* tetragonal TaAl₃ (I4/mmm), (V_Ta + Oᵢ) complex, Strukturbericht D0_22: RPBE + defect scattering theory (remark: not checked against measurements; only the initial slope, as a whole at.% may add far less; spin-orbit coupling would change it) residual resistivity in the dilute limit (averaged over directions) 84.5 μΩ cm per at.%
* orthorhombic TiAl₂ (Cmmm), (V_Ti + Oᵢ) complex, in the setting with a < b: RPBE + defect scattering theory (remark: not checked against measurements) residual resistivity in the dilute limit (averaged over directions) 58.8 μΩ cm per at.%